LuOCl (Pmmn) by r²SCAN → calculated smallest direct gap 5.66 eV
monoclinic Ni3Na5F18 (C2) by r²SCAN+U (remark: the magnetic order is undecided) → max. atomic moment 0.16 μ_B, μ_0M_s 0.03 T, abs(P(EF)) 98 %, energy of the lowest non-ferromagnetic order relative to the ferromagnetic state 0.0 meV per magnetic atom
monoclinic WTaKO6 (Cm) by r²SCAN → net magnetization 0.0 μ_B/atom
monoclinic Os3CoAs8 (P2/m) by r²SCAN → ΔHf -0.3 eV per atom
triclinic ordered Hg0.75Zn0.25Cl (P-1) by r²SCAN+D4 → atomic volume 26 A^3/atom
orthorhombic Mn3Rb2S4 (Ibam) by r²SCAN+rVV10 → net magnetization 0.0 μ_B/atom
hexagonal CrLiRbO4 (P6_3) by PBE → ΔHf -2.1 eV per atom
trigonal Lu2O2CN2 (P-3m1) by PBE → ρ 7.46 g/cm^3, E_hull (compound itself excluded from the hull) -28 meV per atom, cohesion energy 6.82 eV per atom
hexagonal potassium chromite (KCrO2) (P6_3/mmc) by r²SCAN+rVV10 → ρ 4.34 g/cm^3, cohesion energy 4.80 eV per atom
tetragonal ordered Rb1.5K0.5NaP (P-4m2) by r²SCAN+rVV10 → ρ 2.95 g/cm^3, E_hull (compound itself excluded from the hull) 41 meV per atom, cohesion energy 1.94 eV per atom
rhombohedral dichromium triselenide (Cr2Se3) (R-3c) by HSE06 → calculated smallest direct gap 0.73 eV
LiBe2(BO3)Cl2 (R3) by HSE06 → calculated smallest direct gap 6.37 eV